First-principles data

| crystal | symmetry | system | theory | result |
|---|---|---|---|---|
| monoclinic MoSeTe | Cm | - | rev-vdW-DF2 | cell parameter a 27.95 Å; unit cell dimension b 3.425 Å; lattice constant c 5.928 Å; crystallographic density Dx 7.247 g cm⁻³; mean distance to the closest neighbouring atom 2.607 Å; β angle of the conventional unit cell 102.2 deg |
| rhombohedral Ge5Si3Sn2 | R3m | Ga_Sn (site 2 of 2), doped with 25% gallium | r2SCAN | cell parameter a 4.026 Å; avg. dopant–NN distance (4 neighbors) 2.445 Å; lattice volume change on a per-atom basis -2.629 % |